Simulation summary

Formula & Space group & Case & Method & Remark & Directionally averaged hole effective mass (harmonic mean) [m_e] \\
\hline
tetragonal Ca$_2$TiPbO$_6$ & P4/mmm & - & TPSS & doubtful & 0.573 \\
rhombohedral ScGaO$_3$ & R3c & on the lattice of ScAlO3 & GGA-PBE & - & 1.998 \\